Computed values

compound & case & functional & remark & result \\
\hline
aqueous cleavage of the Si-O bond of Si(OH)3-OAs(OH)2 (a cluster model of arsenic-doped oxide) by two HF & reactants plus 3 explicit H2O, preformed etchant complex conc. 1 M, associative mechanism & ωB97M-V/SMD//B3LYP-D4 & this method missed its lab check & Gibbs energy of the reactant complex relative to the separated reactants (25 °C) 18.7 kJ/mol; Gibbs energy of the first transition state relative to the separated reactants (Si-F forms, 25 °C) 54.6 kJ/mol; Gibbs energy of the first intermediate relative to the separated reactants (adduct, 25 °C) 27.1 kJ/mol; Gibbs energy of the second transition state relative to the separated reactants (2 H transfers, 25 °C) 43.1 kJ/mol; Gibbs energy of the second intermediate relative to the separated reactants (adduct, 25 °C) 33.0 kJ/mol; Gibbs energy of the third transition state relative to the separated reactants (Si-O breaks, 25 °C) 36.9 kJ/mol \\
the aqueous cleavage of the Si-O bond of Si(GeH3)3-OH (a cluster model of SiGe) by acid hydrolysis with H3O⁺ & 3 further explicit waters, etchant at 1 mol/L, associative path & LC-ωPBE-D3(BJ)/SMD//B3LYP-D4 & this method missed its lab check; probably too high, as the hydronium must stay beside the bond & Gibbs energy of the reactant complex relative to the separated reactants (25 °C) 31.2 kJ/mol; Gibbs energy of the intermediate relative to the separated reactants (adduct, 25 °C) 62.2 kJ/mol; Gibbs energy of the product complex relative to the separated reactants (25 °C) 26.0 kJ/mol \\